According to r2SCAN+rVV10, Ag2Br4CsLi (space group I222, #23) has a ΔE(VB1–VB2) of 1.30 eV.
According to r²SCAN, AlAu3Pd (space group C2/m, #12) has a principal EFG component V_zz at the Pd site of 4.94 ×10²¹ V/m², a (V_xx − V_yy)/V_zz at the Pd site of 0.06, a Pd quadrupolar coupling magnitude of 78.8 MHz, a highest zero-field quadrupole resonance frequency of the Pd nuclei of 23.6 MHz, a principal EFG component V_zz at the Al site of -1.77 ×10²¹ V/m² and a (V_xx − V_yy)/V_zz at the Al site of 0.69.
According to r2SCAN+rVV10, NiPd3Sb12 (space group R-3, #148) has a principal EFG component V_zz at the Ni site of -1.18 ×10²¹ V/m², a (V_xx − V_yy)/V_zz at the Ni site of 0.00, a Ni quadrupolar coupling magnitude of 4.64 MHz, a highest zero-field quadrupole resonance frequency of the Ni nuclei of 2.32 MHz, a principal EFG component V_zz at the Pd site of -1.01 ×10²¹ V/m² and a (V_xx − V_yy)/V_zz at the Pd site of 0.58.
According to HSE, HgMnIO6 (space group C2) has a theoretical minimum direct energy gap of 1.53 eV.
According to r²SCAN, Ag2S2Se2SiSr (space group C2, #5) has a barycentre of the filled part of the S 3p band referenced to the valence band edge E_v of -4.13 eV.
According to r²SCAN, InLi2O4Rh (space group P2/m, #10) has a ΔE(VB1–VB2) of 0.52 eV.
According to r²SCAN, the 193Ir Mössbauer spectrum of Ge2IrY2 (space group P4/mbm, #127) has an Ir isomer shift relative to Ir metal of -0.50 mm/s.
According to r²SCAN, Ba2N4RbRe (space group P2_1, #4) has a stiffness coefficient c44 of 24.9 GPa, a stiffness coefficient c55 of 23.3 GPa, a stiffness coefficient c66 of 10.4 GPa, a stiffness coefficient c15 of 10.9 GPa, a stiffness coefficient c25 of -8.0 GPa and a stiffness coefficient c35 of -3.8 GPa.
At the r2SCAN+rVV10 level, NaSbTe2 (space group R-3m, #166) shows an electron effective mass m* of 0.18 m₀.
At the r²SCAN level, H8Mg2OsRa (space group P4_2/mmc, #131) shows a DOS effective mass m_d* of the conduction band of 0.73 m₀, a CB effective density of states at 300 K of 1.6e+19 per cm³, an energy offset of the second conduction band from the first of 0.32 eV, a hole effective mass m_p* of 3.3 m₀, a m*_DOS,h of 6.4 m₀ and a hole effective density of states (Nv) at 300 K of 4.1e+20 per cm³.
At the r²SCAN level, W3As4 (space group C2/m) shows an enthalpy of formation of -0.02 eV per atom.
According to r2SCAN+rVV10, C6H4BrNO2Pb (space group C2/c, #15) has a Br 4p orbital occupancy per atom of 5.5 and a barycentre of the filled part of the Br 4p band referenced to the valence band edge E_v of -1.07 eV.
According to r²SCAN, Hf3O3N2 (space group Cmcm) has a mean atoms-in-molecules (AIM) basin volume for Hf of 10.7 Å3, a mean atoms-in-molecules (AIM) basin volume for O of 15.9 Å3 and a mean atoms-in-molecules (AIM) basin volume for N of 15.8 Å3.
According to r2SCAN+rVV10, the 121Sb Mössbauer spectrum of AuBiSb2 (space group C2/m, #12) has a Sb isomer shift relative to InSb of -1.82 mm/s, an e²qQ for Sb of 2.78 mm/s, a principal EFG component V_zz at the Sb site of -6.34 ×10²¹ V/m² and a (V_xx − V_yy)/V_zz at the Sb site of 0.16.
At the r2SCAN+rVV10 level, Ag3Br7Re (space group Cm, #8) shows an energy separation to the next valence band of the same spin of 0.09 eV.
At the r²SCAN level, FeMnNpU (space group F-43m, #216) shows an ω_p of 2.40 eV, a root-mean-square Fermi velocity of 1.85 ×10⁵ m/s, a λ × ρ_0 of 17.7 ×10⁻¹⁶ Ω m² and a charge-current spin polarization P_j of 94 %.